Computed values

Task: estimate the r²SCAN+rVV10 result for the reaction N-H* + Hf(NMe2)4 → N-Hf(NMe2)3* + HNMe2 (Hf(NMe2)4 = tetrakis(dimethylamido)hafnium) at a full inhibitor layer of (3-aminopropyl)triethoxysilane (bound by APTES → SiC9H22NO3* + H*; 1.7 per nm²) on amorphous Si3N4 with 4.3 NH2 and 4.3 NH per nm² (1.16 nm² cell) (remark: an unconfirmed saddle; one patch of a glass that a learned potential made; the reference layer relaxed to a lower form; the slab has a lower form).
Answer: Bader charge of the reacting H atom at the transition state 0.48 e and Bader charge of the reacting Hf atom at the transition state 2.51 e

Q: What does r²SCAN+rVV10 give for the reaction C2H6ClOSi* + H* → C2H7ClOSi at a full inhibitor layer of dichlorodimethylsilane (bound by SiMe2Cl2 + H* → SiC2H6Cl* + HCl; 3.3 per nm²) on non-crystalline HfO2 with 6.7 surface OH groups per square nanometer (1.19 nm² cell) (remark: one patch of a glass that a learned potential made; the saddle may be that of another motion)?
A: The Bader charge of the reacting H atom at the transition state is 0.60 e.